Computed values

HF2⁻-induced splitting of TiF3-OTi(OH)3 (TiO2 model cluster) at its Ti–O bond under aqueous conditions, 3 further explicit waters, etchant at 1 mol/L, a path on which the metal first binds the new group
functional: ωB97M-V/C-PCM//B3LYP-D4
remark: this method missed its lab check; includes the metal's uptake of water; the metal may hold too few waters; forms with a further bridge, which can be much lower, were left out
Gibbs free energy of the third intermediate (bond intact, new non-water ligand on the metal) relative to the separated reactants at 25 °C: -91.0 kJ mol⁻¹
G(TS4) − G(separated reactants) for Ti-O cleavage at 25 °C: -45.3 kJ mol⁻¹
free energy of the product complex with respect to the isolated reactants at 25 °C: -85.5 kJ mol⁻¹

interstitial N at the asymmetric 52.2° grain boundary (3 -4 0)/(2 -11 10) (Σ75) in bcc Mo, site ranked 18 of 147 from the most stable by a learned potential, 0.67 solute atoms per nm²
functional: LAK + Landauer transport
remark: the same calculation in r2SCAN missed its lab check on pure metals' clean boundaries
solute-induced increase in specific grain boundary resistance: 0.037 fΩ m²
resistance-area product: 1.04 fΩ m²
average probability that an electron coming from the (3 -4 0) grain is reflected: 54.4 %
average probability that an electron coming from the (2 -11 10) grain is reflected: 53.7 %
area-normalised Landauer conductance, G/A: 0.5221 ×10¹⁵ S/m²

reaction RhCl(CO)2(g) + 4/3 Al(CH3)3(g) → RhAl(s) + 1/3 AlCl3(g) + 2 CO(g) + 4 CH3(g)
functional: optB88-vdW//rev-vdW-DF2
remark: this method missed its lab check, putting depositions too far uphill
reaction energy (electronic): 4.45 eV
reaction Gibbs energy at 200 °C with all gaseous species at partial pressures of 1 bar: 1.65 eV
reaction Gibbs energy at 300 °C with all gaseous species at partial pressures of 1 bar: 1.15 eV
reaction Gibbs energy at 400 °C with all gaseous species at partial pressures of 1 bar: 0.66 eV

Hf(OtBu)4 adsorbed on W(110), with half a layer of O in threefold hollows (2×1), coverage 0.59 per nm², reacted: split into HfC12H27O3 (on O) and C4H9O (on W), 1 Hf-O bond opened
functional: rev-vdW-DF2
remark: not checked against measurements; other products may be lower
energy of reactive adsorption from the gas phase, negative for exothermic adsorption: -1.60 eV

w-CoO(0001) with a bridging OH density of 5.7 × 10¹⁴ cm⁻² (Co native oxide model), reaction Ru(tmm)(CO)3 → C7H5O3Ru* + H* (by C-H scission; Ru(tmm)(CO)3 = tricarbonyl(trimethylenemethane)ruthenium) at a full inhibitor layer of acetic acid (bound by AcOH + OH* → C2H3O2* + H2O; 5.7 per nm²), 1.40 nm² cell, gas at 10 Pa
functional: transition-state theory on optB88-vdW//r2SCAN+rVV10
remark: not checked against measurements; from a constrained structure, not a true saddle; this method nearly closes the oxide's gap; with estimated vibrations
log10(k/s⁻¹) from the adsorbed state at 250 °C: -18.3

gas-phase ion-pair formation e⁻ + Mo(MeCp)(CO)2 → Mo(CO)2⁺ + MeCp⁻ + e⁻
functional: B2GP-PLYP-D3(BJ)//ωB97X-D3(BJ)
remark: not checked against measurements
thermochemical reaction threshold ΔE(0 K): 10.08 eV

am-HfO2 with a surface OH concentration of 6.7 per nm², C atom (bonded to H, O and 2 C) of intact adsorbed iPrOH, coverage 0.84 per nm²
functional: r2SCAN ΔSCF on r2SCAN+rVV10 geometries
remark: not checked against measurements; one small patch, and a learned potential made the glass
core-level C 1s binding-energy shift (relative to C bonded to H, O and 2 C in gaseous iPrOH): -0.89 eV
initial-state part of the C 1s shift (relative to C bonded to H, O and 2 C in gaseous iPrOH): 0.55 eV
final-state (screening) part of the C 1s shift (relative to C bonded to H, O and 2 C in gaseous iPrOH): -1.44 eV

gas-phase reaction SiH3(CH2Ph) → SiH2 + toluene
functional: transition-state theory on ωB97M-V//PBE0-D3(BJ)
remark: not checked against measurements
log10[k∞(200 °C)/s⁻¹]: -18.6
log10[k∞(300 °C)/s⁻¹]: -12.9
log10[k∞(400 °C)/s⁻¹]: -8.9

the gas-phase reaction NiCl2 → NiCl + Cl
functional: ωB97M(2)//PBE0-D3(BJ)
bond-breaking enthalpy at 298 K: 349.2 kJ mol⁻¹

3C-SiC (F-43m) with As on 6.25% of the C sites (3.0×10²¹ cm⁻³), periodic array of neutral dopants, at the undoped r2SCAN lattice, no spin-orbit coupling
functional: LAK on r2SCAN geometries
remark: not checked against measurements
VBM shift upon doping, with host-core alignment: 0.153 eV
retained spectral weight at the valence band maximum (VBM): 84 %
fraction of the valence band edge state on arsenic: 14 %
change in CBM energy due to doping, with the host atom cores as reference: -0.286 eV
Bloch spectral weight of the CB edge: 98 %
CBM weight on As: 4.1 %

gas-phase reaction B(NEt2)3 → BH(NEt2)2 + EtN=CHMe
functional: PBE0-D3(BJ)
remark: not checked against measurements
heat of reaction at 298 K (ΔH, negative if exothermic): 140.2 kJ mol⁻¹
ΔS(298 K, 1 bar) for the reaction: 214 J/(mol K)

polar orthorhombic ZrO2 (space group 29) with cation-site Ba at 3.12% and compensating O vacancies on 1.56% of the O sublattice, (001) film at -2% biaxial strain, one quasi-random Zr31BaO63 cell, single domain, axis 1 the long one and 3 along the polarization as counted from fluorite
functional: r2SCAN
remark: not checked against measurements
e31: -0.99 C/m²
e32: -2.04 C/m²
e15: -0.10 C/m²
e24: 0.75 C/m²

gas-phase dissociation AlMe2(OEt) → AlMe(OEt) + CH3
functional: PBE0-D3(BJ)//ωB97X-D3(BJ)
remark: not checked against measurements
bond dissociation energy (BDE) at 0 K: 3.37 eV

AlN (wurtzite), Mg content 4.17% and Si content 4.17% of cation sites, stress-free, one quasi-random Al44Mg2Si2N48 cell
functional: PBEsol
remark: the same calculation in r2SCAN+rVV10 missed its lab check
kt²: 7.6 %

am-Al2O3 with a surface OH concentration of 7.2 per nm², In atom (in C2H6In; bonded to 2 C, and to 2 O of the surface) of reacted InMe3 (split into C2H6In (on O) and CH3 (on Al)), coverage 0.90 per nm²
functional: r2SCAN on r2SCAN+rVV10 geometries
remark: one small patch, and a learned potential made the glass; the surface is metastable, as it has a lower form; other products may be lower
ground-state partial charge on In from Bader analysis: 1.45 e
Bader charge on core-ionised In, counting the hole's positive charge: 1.83 e
extra electrons in the adsorbate's Bader volumes with the core hole relative to the ground state (overestimate of charge transfer): 0.23

TiN(111) terminated by a full O overlayer where the next N plane would sit, with one H per three O, reaction pyridine → C5H4N* + H* (by C-H scission), 0.93 nm² cell
functional: optB88-vdW//r2SCAN+rVV10
remark: r2SCAN+rVV10 missed its lab check on barriers; from a constrained structure, not a true saddle
Ea from the adsorbed state: 3.68 eV
ΔETS (vs. separated reactants): 2.77 eV